Crystal & Space group & Functional & Remark & Energy of formation [eV per atom] & experiment \\
\hline
Co1 Si1 Ti1 & #62 & PBE & - & -0.81 & - \\
Co8 Mo1 Nb3 & #115 & MACE-MPA-0 (machine-learned potential) & - & -0.11 & - \\
Co5 In2 N2 Ti1 & #139 & PBEsol & - & -0.27 & - \\
Pt2SSe2Te & P3m1 & PBE+D3(BJ) & - & -0.37 & - \\
As2 Ta1 & #12 & optB88-vdW & doubtful: it includes the strain energy of another functional's geometry & -0.39 & - \\
K2 S3 & #36 & PBE+D4 & doubtful: it includes the strain energy of another functional's geometry & -0.89 & formation enthalpy = -474 kJ/mol (orthorhombic) \\
Bi2PCl2I & Pmn21 & SevenNet-l3i5+D3(BJ) (machine-learned potential) & - & -0.62 & - \\
S1 Se5 Sn3 & #146 & r2SCAN+D3(BJ) & doubtful: it includes the strain energy of another functional's geometry & -0.47 & - \\